At the HSE06 + one-dimensional multiphonon theory level, Ta in an interstitial position (Taᵢ) in beta-N₄Si₃ (total magnetic moment 2 μB for q = +3 and 3 μB for q = +2) (remark: the repulsion is overstated; such values missed their lab check badly, and real capture can be far faster) shows a hole capture cross section by direct multiphonon emission at 300 K for the defect in charge state +2 of 5.8e-23 cm², a hole capture cross section by direct multiphonon emission at 450 K for the defect in charge state +2 of 5.3e-22 cm², a nonradiative hole capture coefficient at 300 K, direct multiphonon emission, for a centre initially in charge state +2 of 6.8e-16 cm³/s and an apparent activation energy Eσ for hole capture at charge +2, from the cross-section near 300 K of 0.15 eV.
According to RPBE//rev-vdW-DF2, Rh(CH₃)(CO)₂* dissociation into Rh(CO)₂* and CH₃* on Rh(100) (remark: this method puts whole depositions too far uphill) has a ΔE of reaction with adsorbates at infinite separation of -0.27 eV.
According to DFT-r2SCAN, the recoil ejection of F from the surface of α-Al₂O₃(0001) after fluorination, with 15.3 bridging F per nm² (θ = 25° from the outward normal, φ random over open azimuths, highest atom F with 2 F-Al surface bonds, 1.37 nm² cell, T = 0 K) has a mean F-Al bond length between it and the substrate before the kick of 1.80 Å, a QTAIM charge of the kicked F atom prior to the kick of -0.86 e and a mean Bader charge on the bonded Al neighbors before the kick of 2.52 e.
At the DFT-r2SCAN level, an O atom (bonded to 4 Zn; 3.13 Å from the defect) at an O vacancy (charge +2; the missing O was bonded to 1 Ga and 2 Zn; nearest metals Zn at 2.0 Å, Ga at 2.0 Å, Zn at 2.2 Å, Ga at 3.2 Å and Zn at 3.2 Å) in amorphous gallium-zinc oxide (1:2 Ga:Zn) (remark: such values missed their lab check; a learned potential made the glass; includes a lasting rearrangement of the glass) shows a ¹⁷O quadrupole coupling constant (C_Q) of 3.15 MHz and an asymmetry parameter of the nuclear quadrupole interaction of 0.29.
According to HSE06 on r2SCAN+rVV10 geometries, polar orthorhombic ZrO₂ with Sn substituting for 6.25% of the cations (ε = +2% (biaxial), (111) film, Zr₃₀Sn₂O₆₄ SQS supercell, uniform P reversal, spacer and polar layers trading places) (remark: another path to the same state is lower) has a calculated band gap (at the transition state) of 5.80 eV.
According to DFT-HSE06, indium on the hafnium site near the interface of a-HfO₂ on a-InGaZn₄O₇ (interface 2, depth 2.0 Å into a-HfO₂, 8 oxygen neighbors) (remark: one site in one model; includes a wider rearrangement of the stack; not converged with the cell's size; this method missed its lab check; includes rebonding) has an unrelaxed trap level (0 → -1, initial-state geometry) above the valence band top of amorphous InGaZn₄O₇ of 3.15 eV, a reorganization energy in the final charge state, q = 0 → -1 of 1.79 eV and a mass-weighted distortion ΔQ (0/-1) of 12.7 amu^½ Å.
According to r2SCAN on r2SCAN+rVV10 geometries, one triplet O2 molecule in vitreous Ta₃N₅ (deepest energy well in a single cell, centered 2.54 Å from the closest atom of the undisturbed matrix, with a closest contact of 2.36 Å between O and Ta) (remark: not checked against measurements; a learned potential made the glass; bonds of the glass change; the search can miss sites where the gas takes an electron or reacts; for the intact gas, which may also react with the glass; the gas is partly an ion, which semilocal DFT favours; some of the gas's spin passes to the glass) has an energy of solution from the gas phase (negative if energetically favourable) of 0.97 eV.
At the LAK ΔSCF on r2SCAN geometries level, an O atom (of a hydroxyl; neighbours Ga at 1.90 Å (which has 4 O), In at 2.25 Å (6 O), Zn at 2.25 Å (5 O); H at 0.970 Å; 0.97 Å from the defect) at an O vacancy holding two H (charge +2; as one H on metal and a hydroxyl; the missing O was bonded to 1 In, 2 Ga and 1 Zn; nearest metals Ga at 1.8 Å, Ga at 2.3 Å, In at 2.4 Å, Zn at 2.8 Å and Ga at 3.4 Å) in amorphous In-Ga-Zn oxide (In:Ga:Zn = 2:3:1) (remark: a learned potential made the glass; without the cell's charged background, about 0.2 eV higher per unit of positive charge) shows an O 1s BE shift vs. mean O BE of the defect-free film of 2.48 eV.
At the B3LYP-D4/C-PCM with 12 explicit outer waters level, [Pd(C₂H₃O₂)(OH)(H₂O)₂]⁰(aq) (square planar, singlet, ligand bound by 1 carboxyl O; ligand, in any protonation state: acetate) shows a mean coordination bond length ⟨Pd–O(carboxyl)⟩ of 2.027 Å, an average Pd–OH bond length of 1.987 Å, an average palladium–water bond length of 2.065 Å, a number of solute–outer water hydrogen bonds with the solute as donor of 3 and a hydrogen-bond number NHB (donor: outer waters, acceptor: solute) of 4.
At the rev-vdW-DF2 level, the band of the C-H stretch of CH3 bonded to N (one mode per cell) at the reacting site after the step Hf-O-H* + SiH(NMe2)3 → Hf-O-SiH(NMe2)2* + HNMe2 (earlier: HfCl4 binds at O-H and loses Cl as HCl, then H2O replaces the grafted group's Cl with OH, releasing HCl (three times)) on α-cristobalite SiO₂(101) with a single-silanol density of 4.9 nm⁻² (simulation cell of 1.6 nm²) (remark: not checked against measurements; the product may have lower forms) shows an absolute IR intensity A per cell (E-field perpendicular to the surface) of 1.0 km/mol.
At the DFT-r2SCAN level, vacancy-mediated migration of Cd in NTi (Fm3̄m) (substituting for N, as a complex with a vacant N site) (remark: not checked against measurements) shows an Eb(solute–vacancy), with Eb > 0 for attraction of 0.11 eV.
According to DFT-r2SCAN, interstitial Ar in TaC (Fm-3m) (another low site, Ar takes a site of C and pushes that atom out, Ar next to 6 Ta and 6 C, host C displaced off the lattice sites, 0.40 Å from the nearest ideal C site) (remark: rough, from a coarse k-mesh) has a relaxation volume of 22.9 Å3.
According to DFT-HSE06, Nb on Ge's site in diamond-cubic Ge (Fd-3m) (in its lowest form at each charge) has a ΔEf (q = -1, EF = E_VBM) at a hydrostatic volume change ΔV/V0 = -1.5% of 73 meV, a ΔEf (q = -1, EF = E_VBM) at a hydrostatic volume change ΔV/V0 = +1.5% of -71 meV, a strain-induced change in formation energy of the defect in charge state -1 with the Fermi level at the valence band maximum, most favourable orientation, (001) biaxial strain of -2% of 3 meV, a strain-induced change in formation energy of the defect in charge state -1 with the Fermi level at the valence band maximum, most favourable orientation, (001) biaxial strain of +2% of -317 meV, a formation enthalpy change of the defect in charge state -1 with uniaxial loading along [110] to -1% strain, preferred orientation, Fermi energy at the valence-band edge of -41 meV and a formation enthalpy change of the defect in charge state -1 with uniaxial loading along [110] to +1% strain, preferred orientation, Fermi energy at the valence-band edge of -77 meV.
According to B2GP-PLYP-D3(BJ)//ωB97X-D3(BJ), the gas-phase dissociative ionization e⁻ + MnCp(CO)2(N2) → Mn(CO)2(N2)⁺ + Cp + 2 e⁻ (remark: this method's mean absolute error is over its lab check's limit) has a thermochemical threshold at 0 K of 11.75 eV.
According to optB88-vdW on rev-vdW-DF2 geometries, an ordered monolayer of the phosphonic acid C12H27O3P (R-PO(OH)2 → RPO3H* + ½ H2, R = dodecyl) on clean Ru(101̄0) (4.36 molecules per square nanometre, with 1 in the computational cell) (remark: not checked against measurements) has a per-molecule reaction energy ΔEr (from the uncoated surface and gaseous reactant, ΔEr < 0 favorable) of -3.86 eV.
According to RPBE, diffusion of Si within the plane of the Σ3 (111)/[11̄0] symmetric tilt GB of FCC Cu (remark: the same calculation in r2SCAN missed its lab check) has a segregation energy, E_seg, with respect to the most stable bulk site in Cu (negative for attraction) of -0.01 eV.
According to DFT-PBEsol, diffusion of B interstitials along the Σ3 (112) symmetric tilt boundary with [11̄0] tilt axis in CsCl-type NiAl (remark: not checked against measurements) has a segregation energy of the defect from the NiAl lattice interior (negative = trapped at the boundary) of -1.82 eV.
According to HSE06 on r2SCAN+rVV10 geometries, wurtzite GaN with P on 2.08% of the anion sites (stress-free, Ga48PN47 cell, lowest unconstrained path found for polarization reversal in 48 formula units) (remark: not checked against measurements) has a ferroelectric switching barrier of 106.5 meV per formula unit.
At the PBEsol on r2SCAN geometries level, dissolved In in TiB2 (P6/mmm) (rich limits set by the pure elements or spontaneous vacancies, ignoring other compounds) (remark: the same calculation in r2SCAN missed its lab check; may not be converged with the cell's size; this route is in doubt) shows an equilibrium activation energy for diffusion by the Ti vacancy mechanism, relative to its most stable site (Ti-rich limit) of 11.21 eV and an activation energy for Ti-vacancy-mediated diffusion at equilibrium under B-rich conditions, referenced to the most stable site of 7.77 eV.
According to r2SCAN+rVV10//rev-vdW-DF2, RhCl₃* → RhCl₂* + Cl* on H-precovered Al/Rh-terminated RhAl(110) (11.9 H/nm²) (A = 1.01 nm²) (remark: the same calculation in rev-vdW-DF2 missed its lab check on clean surfaces' barriers; it may split as it lands) has an activation energy from the adsorbed reactant of 0.51 eV.
According to PBEsol on r2SCAN geometries, V interstitial in a-Ta₄N (geometry-optimized from the largest cavities, site average) (remark: not checked against measurements; a learned potential made the glass) has a solution energy referenced to bulk V of -0.11 eV.
According to HSE06 on r2SCAN geometries, an O atom (bonded to 1 In and 3 Zn at 1.91 to 2.13 Å) in amorphous In-Zn oxide (In:Zn = 1:3) (defect-free, quenched sample 6) (remark: such values missed their lab check; a learned potential made the glass) has a ¹⁷O quadrupole coupling constant (C_Q) of 1.81 MHz.
At the PBEsol on HSE06 geometries level, a Si vacancy (charge 0; 9.3 Å into the Si from the interface; nearest its centre are Si at 2.0 Å, Si at 2.1 Å and Si at 2.1 Å) in a stack of Si₃N₄/Si(001) (remark: atoms' shifts narrowly missed their lab check; one small model of the interface) shows a Si 2p ΔBE due to the defect (initial state, single atom, r = 4.3 Å from the defect centre) of -0.03 eV.
At the PBEsol ΔSCF on HSE06 geometries level, an O atom (bonded to 2 Si at 1.63 to 1.70 Å with an angle of 148°; 2.2 Å from the defect's centre; 1.8 Å into the Si from the interface) at a Si vacancy (charge 0; 2.1 Å into the Si from the interface) in a stack of SiO₂ on Si(001) under 1.5% biaxial tensile strain (remark: atoms' shifts narrowly missed their lab check; one small model of the interface; atoms move off their sites) shows an O 1s core-level shift (CLS) referenced to the same atom in the defect-free cell of -0.50 eV, an initial-state term of ΔEB(O 1s) relative to the same atom in the defect-free model of -0.29 eV and a final-state term of ΔEB(O 1s) relative to the same atom in the defect-free model of -0.21 eV.